| crystal | system | method | remark | O 1s XPS binding energy shift vs. the mean over O atoms in the defect-free film [eV] |
|---|---|---|---|---|
| In2O3 with an amorphous structure | O atom (of a hydroxyl; neighbours In at 2.22 Å (which has 6 O), In at 2.25 Å (6 O), In at 2.27 Å (6 O); H at 0.985 Å; 0.98 Å from the defect) at interstitial H (charge +1; as a hydroxyl; nearest metals In at 2.4 Å, In at 2.7 Å, In at 2.8 Å, In at 2.9 Å and In at 3.7 Å) | HSE06 ΔSCF on r2SCAN geometries | a learned potential made the glass; without the cell's charged background, about 0.2 eV higher per unit of positive charge | 1.66 |